Computed values

According to r2SCAN meta-GGA, Ag2SnGeS4 in Pmn2_1 has a temperature coefficient of the conduction band edge at 300 K (fixed lattice) of -0.55 meV/K, a fixed-lattice zero-point renormalisation of the conduction band edge of -79 meV and a conduction band edge shift at 300 K (fixed lattice) of -200 meV. At the r2SCAN meta-GGA level, high-pressure clinoenstatite (MgSiO3) in C2/c shows a fixed-lattice dE_VBM/dT at 300 K of 0.44 meV/K, a VBM ZPR (fixed lattice) of 484 meV and an electron–phonon renormalisation of the valence band maximum at 300 K with fixed lattice parameters of 544 meV. According to r2SCAN meta-GGA, Rb4AuICl2 in P2/m has a fixed-lattice dE_VBM/dT at 300 K of 1.21 meV/K, a VBM ZPR (fixed lattice) of 151 meV and an electron–phonon renormalisation of the valence band maximum at 300 K with fixed lattice parameters of 446 meV. According to r2SCAN meta-GGA, Bi2O2Se in I4/mmm has a temperature coefficient of the conduction band edge at 300 K (fixed lattice) of 0.14 meV/K, a fixed-lattice zero-point renormalisation of the conduction band edge of -34 meV and a conduction band edge shift at 300 K (fixed lattice) of 11 meV.